Calculated properties

When thermal ALD of Ru on Ru(0001) from RuOF4, then HCOOH (doses: 10 Pa for 2 s then 100 Pa for 10 s, with 5 s purges) is calculated with a mean-field microkinetic model on RPBE//rev-vdW-DF2 (worse than guessing on published processes) (remark: this model missed its lab check; no growth of Ru, with solid RuO2 favoured; that may be false, as this functional puts deposition too far uphill), the net Ru loading per cycle at T = 100 °C is 0.00 atoms/nm². When ZrO2 (Pca2₁) doped with Si at 6.25% of the cation sublattice ((111) thin film, in-plane biaxial strain +1%, one Zr30Si2O64 quasirandom supercell, homogeneous ferroelectric switching along the Pbcm path in which O²⁻ penetrates the cation planes) is calculated with r²SCAN+rVV10 (remark: the polar phase is strongly distorted), the average volume per cation in the transition-state structure is 33.76 Å^3 and the computed energy gap (at the transition state) is 4.33 eV. When a freestanding nanowire (growth direction [111], diameter 0.98 nm) of Ag (silver) in Fm-3m (31 atoms per period) is calculated with r2SCAN meta-GGA, the Fermi-level DOS per atom is 0.407 states/(eV atom). We ran HSE06 on r²SCAN geometries on an O atom (bonded to 2 In and 2 Zn; 2.51 Å from the defect) at an O vacancy holding two H (charge +2; as one H on metal and a hydroxyl; the missing O was bonded to 1 In, 1 Ga and 2 Zn; nearest metals In at 1.8 Å, Zn at 2.0 Å, Zn at 2.2 Å, Ga at 2.4 Å and Zn at 3.6 Å) in a-InGaZnO (In:Ga:Zn = 2:1:1) (remark: such values missed their lab check; a learned potential made the glass) and found that its C_Q(¹⁷O) is -2.65 MHz. We ran ωB97X-D3(BJ) on gaseous ClCO⁺ (singlet, cation of: chloroformyl radical) and found that its ZPVE is 0.261 eV. We ran transition-state theory on rev-vdW-DF2//r²SCAN+rVV10 on the reaction RuO4 → RuO4* (between the inhibitors) at a full inhibitor layer of benzotriazole (bound by benzotriazole → C6H4N3* + ½ H2; 5.0 per nm²), less one molecule per cell, on TiN(100) (clean surface) (supercell area 1.78 nm², p_gas = 10 Pa) (remark: not checked against measurements; from a constrained structure, not a true saddle; the adsorbed precursor is ionized, so this holds only at about one per cell; the top may be a constrained point on the way into the layer; with estimated vibrations) and found that its log10(k/s⁻¹) from the adsorbed state at 250 °C is 1.8. When the reaction O-H* + Mo(C6H6)2 → O-Mo(C6H6)(C6H6·H)* on amorphous SiO2 with 4.1 OH per nm² (1.45 nm² cell) is calculated with optB88-vdW//r²SCAN+rVV10 (remark: not checked against measurements; a structure isn't fully relaxed; one patch of a glass that a learned potential made; the slab has a lower form), the reaction energy before product desorption, relative to the separated reactants, with the surface annealed is -1.34 eV. When MoO2Cl2 adsorbed on a full inhibitor layer of trimethoxy(phenyl)silane (bound by SiPh(OMe)3 → SiC9H13O3* + ½ H2; 1.3 per nm²) on clean (110) surface of molybdenum (1.54 nm² supercell) is calculated with optB88-vdW//r²SCAN+rVV10 (remark: not checked against measurements), the ΔE_ads for the molecularly adsorbed state (negative = stable) is -4.34 eV. When one H2 molecule in amorphous Ga2O3 is calculated with PBE0-D3(BJ) on r²SCAN+rVV10 geometries (remark: not checked against measurements; a learned potential made the glass; for the intact gas, which may also react with the glass), the 5-cell median of the bottleneck energy on the easiest permeation path through the glass, relative to the permeant in vacuum is 1.66 eV. We ran ωB97M-V//r²SCAN+rVV10 on the reaction O-H* + SiMe3(NMe2) → O-SiMe3* + HNMe2 (first ligand exchange) on hydroxylated α-Al2O3(1-102), with 4.1 terminal OH and 4.1 bridging OH per nm² (1.22 nm² surface cell) (remark: r2SCAN+rVV10 missed its lab check on barriers; other bonds change too; the saddle may be that of another motion) and found that its forward reaction barrier from the adsorbed state is 0.13 eV, its ΔE‡ measured from the infinitely separated reactants is -0.69 eV, its reverse barrier from the adsorbed products is 0.96 eV and its overall activation energy, largest rise from any state to a later one, with desorption included is 0.60 eV. We ran LAK on r²SCAN geometries on an O atom (neighbours In at 2.13 Å (which has 6 O), In at 2.13 Å (4 O), In at 2.14 Å (6 O), In at 2.31 Å (6 O); 3.58 Å from the defect) at an O vacancy (charge +1; the missing O was bonded to 4 In; nearest metals In at 2.0 Å, In at 2.3 Å, In at 2.4 Å, In at 2.8 Å and Zn at 3.7 Å) in amorphous ternary oxide containing indium and zinc in a mole ratio of 2 to 1 (remark: not checked against measurements; a learned potential made the glass; the structure isn't a minimum in HSE06; it may ionize in a larger cell; this form is never the stable one in HSE06) and found that its ¹⁷O Fermi contact term is -40.4 MHz, its ¹⁷O hyperfine coupling A_xx (smallest-magnitude principal value) is -33.7 MHz, its ¹⁷O hyperfine principal value (intermediate in magnitude) is -34.0 MHz and its principal ¹⁷O HFCC (largest in magnitude) is -53.4 MHz. We ran ωB97X-D3(BJ) on gaseous MoCl4(PMe3)2⁻ (quartet, anion of: tetrachlorobis(trimethylphosphine)molybdenum) and found that its ∠(Cl–Mo–P)_max is 93 deg and its angle P-Mo-P is 176 deg. When the removal of one surface atom as H2O(g) on initially bare a-InGaZnO4 with 6.0 HF adsorbed per nm² (1.16 nm² surface cell) is calculated with rev-vdW-DF2//r²SCAN+rVV10 (remark: not checked against measurements; a rebuilt layer, which a real surface needn't reach; an upper bound; one patch of a glass that a learned potential made), the E_removal (easiest site found, any ligands from the surface) is 1.30 eV. When a free-standing (001) slab of monoclinic (P21/c) HfO2 with 2 cation layers (clean surface) is calculated with HSE06 on r²SCAN+rVV10 geometries (remark: this method missed its lab check; it may have no barrier to the lower form; only metastable; the k-mesh can miss a band edge), the bulk-referenced IP of the surface with the higher vacuum energy is 8.16 eV and the bulk-referenced IP of the surface with the lower vacuum energy is 8.15 eV. When t-phase ZrO2 (P42/nmc) with 12.5% La (cation-site basis) and 3.12% compensating O vacancies (O-site basis) (on a (111) polar-phase template at +2% epitaxial strain, in its own energetically favored orientation, one Zr28La4O62 quasirandom configuration) is calculated with HSE06 on r²SCAN+rVV10 geometries (remark: not checked against measurements; the tetragonal cell is distorted, and is tetragonal only on average), the computed energy gap (counting any defect levels) is 5.49 eV. We ran r²SCAN+rVV10 on the reaction SiMe2(nOct)(NMe2) → SiC11H26N* + CH3* (SiMe2(nOct)(NMe2) = (dimethylamino)dimethyl(octyl)silane) on clean (110) surface of tungsten (1.48 nm² supercell) (remark: this method missed its lab check on barriers; crowded by its periodic images) and found that its transition-state energy relative to the adsorbed state is 0.59 eV and its transition-state level, with the zero of energy at the separated reactants is -1.66 eV. When YNi2B2C (yttrium nickel borocarbide) in I4/mmm (r2SCAN-relaxed structure) is calculated with LAK + Boltzmann transport with a constant mean free path (remark: the same calculation in r2SCAN missed its lab check), the apparent carrier concentration from the magnitude of the mean Hall coefficient at 295 K is 2.40 ×10²² cm⁻³ and the Hall mobility per nm of mean free path at 295 K is 2.62 cm2/V·s. We ran B2GP-PLYP-D3(BJ)//ωB97X-D3(BJ) on e + Ru(O)H → H + RuO+ + 2e (dissociative ionization, gas phase) (remark: not checked against measurements; a ground state's spin is unsure) and found that its thermodynamic threshold energy at 0 K is 11.12 eV. When antiperovskite InY3C (r2SCAN-relaxed structure) is calculated with PBEsol + Boltzmann transport with a constant relaxation time (remark: the same calculation in r2SCAN missed its lab check on Hall coefficients for a constant mean free path; its Fermi surface is small, so slight doping could change this greatly), the ordinary low-field Hall coefficient R_H at 295 K (negative for electrons) is -443 ×10⁻¹⁰ m³/C. We ran LAK with a full core hole on r²SCAN geometries on an O atom (of a hydroxyl; neighbours In at 2.27 Å (which has 6 O), In at 2.28 Å (6 O), In at 2.62 Å (6 O); H at 0.972 Å; 0.97 Å from the defect) at interstitial H (charge +1; as a hydroxyl; nearest metals In at 2.6 Å, In at 2.6 Å, In at 3.0 Å, Ga at 3.2 Å and In at 3.8 Å) in a-InGaZnO (In:Ga:Zn = 3:1:1) (1 eV broadening, energies calibrated against the measured ZnO peak) (remark: such values missed their lab check; a learned potential made the glass) and found that its photon energy at which the O K-edge absorption cross section first reaches 0.25 Mb is 533.00 eV, its centre of gravity of the oxygen K-edge X-ray absorption spectrum over 528–548 eV is 538.70 eV, its E_peak (O K-edge XAS, peak 1 of 2) is 535.0 eV and its O K-edge photoabsorption peak location (no. 2 of 2) is 538.8 eV. We ran PBEsol on rescaled r²SCAN geometries on an excess chlorine atom in a-Ta36Si14N50 (in one cell, at the highest saddle of the easiest endless path, with nearby atoms Ta 2.25, N 2.30, Ta 2.31, Ta 2.45, N 2.53, Ta 2.79 Å away, without zero-point energy) (remark: not checked against measurements; a most stable site has a host atom moved to another place, and a lower one may have been missed; for H in metallic glasses such barriers are mostly above the measured ones; a learned potential made the glass) and found that its diffusivity activation energy (E_a) is 4.60 eV. When the band of the Hf-Cl stretch of Cl bonded to Hf (the higher in wavenumber of 2 such; one mode per cell) at the reacting site after the step HfCl4 → HfCl3* + Cl* on bare p(2x2) Si(100) slab with buckled Si–Si dimers (cell area 1.2 nm²) is calculated with r²SCAN+rVV10 (remark: the product may have lower forms), the ν̃_harm is 392 1/cm. When interstitial F in amorphous In-Ga-Zn oxide (In:Ga:Zn = 1:2:1) (Fermi level at the conduction band minimum, against ½F2) is calculated with r2SCAN meta-GGA (remark: a learned potential made the glass; not checked against measurements), the formation energy standard deviation among defect sites, charge -1 is 0.20 eV. When the gas-phase reaction GeH3(CF3) → GeH3 + CF3 is calculated with a collision-limit estimate on ωB97M(2)//PBE0-D3(BJ) (remark: not checked against measurements), the common logarithm of an upper bound on the high-pressure-limit rate constant in s⁻¹ at 200 °C is -17.1, the common logarithm of an upper bound on the high-pressure-limit rate constant in s⁻¹ at 300 °C is -11.0 and the common logarithm of an upper bound on the high-pressure-limit rate constant in s⁻¹ at 400 °C is -6.6. We ran optB88-vdW//rev-vdW-DF2 on surface-bound SiI2CH2CHCH2 on silicon-terminated CoSi2(111) (remark: the same calculation in rev-vdW-DF2 missed its lab check) and found that its ΔE_form (ref. CH4(g), SiH4(g), HI(g), H2(g)) is -0.15 eV. We ran harmonic transition-state theory on optB88-vdW//rev-vdW-DF2 on the reaction Rh(Me-amd)(CO)* → Rh(Me-amd)* + CO* on Rh(111) (Me-amd: N,N'-dimethylacetamidinate) (remark: the same calculation in rev-vdW-DF2 missed its lab check on barriers; an earlier saddle may be higher) and found that its log10 of the forward rate constant in s⁻¹ at 200 °C is 6.2, its log10 of the forward rate constant in s⁻¹ at 300 °C is 7.4, its log10 of the forward rate constant in s⁻¹ at 400 °C is 8.4 and its log10(k_rev/s⁻¹) at 300 °C, per site at unit coverages is 13.1. When a Ga_Si center in β-silicon nitride in P6_3/m (q = -1, w/o free-carrier scattering, directional avg.) is calculated with PBEsol (partly with r²SCAN force constants) + T-matrix and Boltzmann transport (remark: the same calculation in r2SCAN missed its lab check on dopants that give free carriers; the defect's scattering is probably a little low; this method makes the pure crystal's conductivity far too high), the k_L (300 K, defect conc. 1e17 cm⁻³) is 163 W/(m·K), the 300 K lattice thermal conductivity at a defect density of 1E18 cm-3 is 160 W/(m·K), the κ_L at 300 K with 1 × 10¹⁹ defects/cm³ is 138 W/(m·K), the lattice heat conductivity for 1 × 10²⁰ defects per cubic centimetre at 300 K is 78.2 W/(m·K) and the 300 K lattice thermal conductivity at a defect density of 1E21 cm-3 is 31.6 W/(m·K). We ran optB88-vdW//r²SCAN+rVV10 on tetrakis(dimethylamido)hafnium adsorbed on a full inhibitor layer of ethanol (bound by EtOH → C2H5O* + ½ H2; 4.2 per nm²), less one molecule per cell, on clean (111) surface of platinum (1.67 nm² supercell) (remark: not checked against measurements) and found that its ΔE_ads for the molecularly adsorbed state (negative = stable) is -1.53 eV. We ran r2SCAN meta-GGA on Cu on one Al site paired with S displaced from the center of a second, vacant Al site in Al (aluminum) in Fm-3m (4.10 Å pair in a 108-site cell, parent sites 4.88 Å apart, 2 host atoms common to both first shells, S–Al coordination number 3) (remark: this method missed its lab check on indium's pairs in Cu and Ag; may include binding to the vacancy beside S; may not be converged with the k-mesh) and found that its binding energy of the complex (positive if association is favoured) is 0.017 eV. When the gas-phase reaction InCl2(NHMe) → InCl2 + NHMe is calculated with a collision-limit estimate on ωB97M(2)//PBE0-D3(BJ) (remark: not checked against measurements), the common logarithm of an upper bound on the high-pressure-limit rate constant in s⁻¹ at 200 °C is -10.2, the common logarithm of an upper bound on the high-pressure-limit rate constant in s⁻¹ at 300 °C is -5.2 and the common logarithm of an upper bound on the high-pressure-limit rate constant in s⁻¹ at 400 °C is -1.6. We ran RPBE + transition-state theory with r²SCAN vibrations on NiSi in Pnma (0.2 at.% excess Ni) (remark: the same calculation in r2SCAN missed its lab check on diffusion in compounds; a lower path may exist) and found that its local Arrhenius slope −k_B ∂ln D/∂(1/T) at 300 °C for net-transport, non-tracer D of whole formula units along c is 2.24 eV, its lg(D_∥c/(cm²/s)) for net, non-tracer transport of complete formula units, T = 100 °C is -30.6, its lg(D_∥c/(cm²/s)) for net, non-tracer transport of complete formula units, T = 300 °C is -20.0 and its lg(D_∥c/(cm²/s)) for net, non-tracer transport of complete formula units, T = 400 °C is -17.1. We ran r²SCAN+rVV10 on free-standing monolayer 2H-MoSe2 (remark: such values missed their lab check) and found that its VBM relative to the vacuum level is -5.58 eV.